Calculated properties

When C$_{15}$H$_{12}$BrN$_3$O (P$\bar{1}$) is calculated with r2SCAN+rVV10, the mean Bader basin volume (C) is 9.9 Å³, the mean Bader basin volume (H) is 6.1 Å³, the mean Bader basin volume (O) is 17.3 Å³, the mean Bader basin volume (N) is 12.7 Å³ and the mean Bader basin volume (Br) is 33.7 Å³.
We ran r2SCAN meta-GGA on Al$_2$Ag$_5$La (Immm) and found that its permittivity at 633 nm (ε1) is -13 and its permittivity at 633 nm (ε2) is 11.